Q: What does DFT (r2SCAN) give for orthorhombic perovskite lanthanum scandate?
A: The r2SCAN phonon thermal conductivity κph in the direction of best heat conduction at room temperature is 5.55 W m⁻¹ K⁻¹.